First-principles data

compound, symmetry, theory, result
ZrTi3O8, Pm, r²SCAN, mean separation ⟨d⟩ between titanium and its 6 closest neighbors 1.980 Å; mean separation ⟨d⟩ between zirconium and its 6 closest neighbors 2.088 Å
ordered Hf₀.₅Ti₀.₅Cr₃C₂N₂, P1̄, r²SCAN, mean separation ⟨d⟩ between titanium and its 6 closest neighbors 2.123 Å
HfTiPd4O12, C2/m, HSE, mean separation ⟨d⟩ between titanium and its 6 closest neighbors 2.001 Å; mean separation ⟨d⟩ between hafnium and its 6 closest neighbors 2.066 Å
Zn2ZrTi3O10, Cm, HSE, mean separation ⟨d⟩ between titanium and its 6 closest neighbors 1.975 Å
HfTi₂MoN₄, P2/m, r²SCAN, mean separation ⟨d⟩ between titanium and its 6 closest neighbors 2.147 Å; mean separation ⟨d⟩ between hafnium and its 6 closest neighbors 2.177 Å
ScZrTiNbC₄, Imma, r²SCAN, mean separation ⟨d⟩ between titanium and its 6 closest neighbors 2.270 Å
TiV₃O₈, Immm, r²SCAN, mean separation ⟨d⟩ between titanium and its 6 closest neighbors 1.955 Å
Rb₄TiVF₁₀, C2/m, GGA-PBEsol, mean separation ⟨d⟩ between titanium and its 6 closest neighbors 1.940 Å; mean separation ⟨d⟩ between vanadium and its 6 closest neighbors 1.979 Å
HfTiZr2Se2Te6, P1, r²SCAN+D3(BJ), mean separation ⟨d⟩ between titanium and its 6 closest neighbors 2.765 Å
In₂MnTi₂S₆, C2/m, r²SCAN, mean separation ⟨d⟩ between titanium and its 6 closest neighbors 2.451 Å
Hf₂TiSnS₄Se₄, C2/m, r²SCAN+D3(BJ), mean separation ⟨d⟩ between titanium and its 6 closest neighbors 2.543 Å; mean separation ⟨d⟩ between tin and its 6 closest neighbors 2.647 Å